First-principles data

When SmPdSn (Pnma) is calculated with r²SCAN, harmonic, the ⟨F⟩_Sn (r²SCAN) is 126 N/m.